Calculated properties

Pt3Ta on amorphous SiO2 by r²SCAN with HSE06 band edges (remark: a learned potential made the glass; doubtful) -> p-type barrier height 4.46 eV
amorphous Zr0.6Sc0.4O1.8 on 4H-SiC by r²SCAN with hybrid band edges (remark: a learned potential made the glass) -> hole barrier height 2.12 eV
TaTi on amorphous HfO2 by r²SCAN with HSE06 band edges (remark: a learned potential made the glass; doubtful) -> p-type barrier height 4.13 eV
P63/mmc rhenium(0001)/P4/nmm Bi2OS2(001) contact by r²SCAN+rVV10 with HSE06 band edges (remark: this method failed a lab check: a barrier's change between two metals on one substrate) -> p-type barrier height 1.78 eV